[HSEsol] LuIrAl (space group P-62m): density of states within about 0.2 eV of the Fermi energy = 0.481 states/eV per atom
[DFT (r2SCAN)] Pd-Au-In compound Pd4AuIn (space group C2/m), -1.6% biaxial strain in the (001) plane: density of states within about 0.2 eV of the Fermi energy = 0.401 states/eV per atom, E_strain = 4.561 meV/atom, average in-plane stress (tensile positive) = -2.920 GPa
[DFT (r2SCAN)] Co-Pt-Mn compound CoPt3Mn4 (space group C2/m) (remark: not the ground state): density of states within about 0.2 eV of the Fermi energy = 0.634 states/eV per atom, near-EF spin polarization = -49.06 %, largest atomic spin magnetic moment = 3.919 μB
[WC] Sr2PtCoSi2 (strontium platinum cobalt silicide) (space group P-4m2): density of states within about 0.2 eV of the Fermi energy = 0.530 states/eV per atom
[DFT (r2SCAN)] Sc-Ni compound ScNi2 (space group Fd-3m), +2% uniaxial strain along [001]: density of states within about 0.2 eV of the Fermi energy = 0.689 states/eV per atom, E_strain = 2.229 meV/atom, σ_uniaxial (tensile > 0) = 2.692 GPa
[HSEsol] TaZn (space group P4/nmm): density of states within about 0.2 eV of the Fermi energy = 0.630 states/eV per atom, average vF = 5.507 10⁵ m/s
[DFT (PBEsol)] ZrNbMn2Ge2 (space group P4mm), on the lattice of ZrNbV2Ge2: density of states within about 0.2 eV of the Fermi energy = 0.634 states/eV per atom, near-EF spin polarization = 7.62 %, largest atomic spin magnetic moment = 2.192 μB
[TASK] V2MoSi (vanadium molybdenum silicide) (space group Ama2): density of states within about 0.2 eV of the Fermi energy = 0.667 states/eV per atom
[DFT (LDA)] Sr-La-Sn compound SrLaSn4 (space group P2/m) (remark: doubtful): density of states within about 0.2 eV of the Fermi energy = 0.508 states/eV per atom
[MS2] VBSbO (space group P4/nmm): density of states within about 0.2 eV of the Fermi energy = 0.440 states/eV per atom, near-EF spin polarization = 61.87 %, largest atomic spin magnetic moment = 2.334 μB
[DFT (r2SCAN)] LaLuAsBi (space group R3m): density of states within about 0.2 eV of the Fermi energy = 0.122 states/eV per atom
[hybrid DFT (HSE06)] ScPd6Te (space group P4/mmm): density of states within about 0.2 eV of the Fermi energy = 0.354 states/eV per atom, Hill shear modulus = 52.40 GPa, Hill-averaged Young's modulus = 140.5 GPa, C11 = 208.4 GPa, C12 = 117.3 GPa, C13 = 118.7 GPa
[mBEEF] Nb-Ta-Co-Ir compound NbTaCo3Ir (space group R3m): density of states within about 0.2 eV of the Fermi energy = 0.869 states/eV per atom, near-EF spin polarization = -0.88 %, largest atomic spin magnetic moment = 1.434 μB
[MS-B86bl] BaPd2Sb2 (barium palladium antimonide) (space group I4/mmm), +1.2% uniaxial strain along [100]: density of states within about 0.2 eV of the Fermi energy = 0.410 states/eV per atom, E_strain = 1.081 meV/atom, σ_uniaxial (tensile > 0) = 1.191 GPa
[PBEsol+SOC] CaNiO2 (calcium nickel oxide) (space group P4/mmm), at 4 GPa: density of states within about 0.2 eV of the Fermi energy = 0.602 states/eV per atom, magnitude of the largest atomic orbital magnetic moment = 0.053 μB
[DFT (LDA)] CoNi2Si2 (cobalt nickel silicide) (space group I4/mmm), on the lattice of WNi2Si2: density of states within about 0.2 eV of the Fermi energy = 0.783 states/eV per atom, near-EF spin polarization = -5.93 %, largest atomic spin magnetic moment = 0.662 μB
[hybrid DFT (HSE06)] Nb6FeSb2 (niobium iron antimonide) (space group P-62m), on the lattice of Nb6FeBi2: density of states within about 0.2 eV of the Fermi energy = 0.526 states/eV per atom
[TPSS] Ca-Cd compound CaCd (space group Fd-3m): density of states within about 0.2 eV of the Fermi energy = 0.188 states/eV per atom, average vF = 5.087 10⁵ m/s
[vdW-DF2] Pd-Ni compound Pd2Ni (space group P-3m1): density of states within about 0.2 eV of the Fermi energy = 1.498 states/eV per atom, average vF = 2.490 10⁵ m/s, near-EF spin polarization = -76.97 %, largest atomic spin magnetic moment = 0.922 μB
[HISS] Nb3TiSi2Sn2 (space group P3m1): density of states within about 0.2 eV of the Fermi energy = 0.383 states/eV per atom
[DFT (r2SCAN)] Nb (space group Im-3m): density of states within about 0.2 eV of the Fermi energy = 1.477 states/eV per atom, average vF = 5.775 10⁵ m/s
[DFT (r2SCAN)] Mn6ZnSnN2 (manganese zinc tin nitride) (space group P4/mmm), on the lattice of Mn6ZnGeN2: density of states within about 0.2 eV of the Fermi energy = 0.424 states/eV per atom, near-EF spin polarization = -58.92 %, largest atomic spin magnetic moment = 3.436 μB
[MS-PBEl] Mn4Co2GaSi (manganese cobalt gallium silicide) (space group P-4m2), -1.2% biaxial strain in the (001) plane (remark: doubtful): density of states within about 0.2 eV of the Fermi energy = 0.340 states/eV per atom, near-EF spin polarization = 99.95 %, largest atomic spin magnetic moment = 2.882 μB
[r2SCAN+rVV10] Ge3S4Te2 (space group P3m1): density of states within about 0.2 eV of the Fermi energy = 0.463 states/eV per atom